DFT results

When an ordered monolayer of the carboxylic acid C13H26O2 (R-COOH → RCOO* + ½ H2, R = dodecyl) on bare Co(0001) (3.81 molecules per nm², 1 per cell) is calculated with optB88-vdW on rev-vdW-DF2 geometries (remark: not checked against measurements; uncertain by about 0.2 μB), the change in slab spin moment due to the molecular overlayer (ferromagnetic state) is 0.0 μB per molecule. We ran r²SCAN+rVV10 on rev-vdW-DF2 geometries on an ordered monolayer of the thiol C2H6S (R-SH → RS* + ½ H2, R = ethyl) on adsorbate-free Ni(111) surface (2-molecule cell, 5.5 molecules/nm²) (remark: not checked against measurements; uncertain by about 0.2 μB) and found that its change in slab spin moment due to the molecular overlayer (ferromagnetic state) is -0.3 μB per molecule.